With HSE, we obtain for La1 Li1 Na1 Sc1 Te4 in P2/m, #10 (remark: doubtful: it includes the strain energy of another functional's geometry) a ΔH_mix relative to Li2LaScTe4 (P2/m) and Na2LaScTe4 (P2/m) of -9.049 meV atom⁻¹.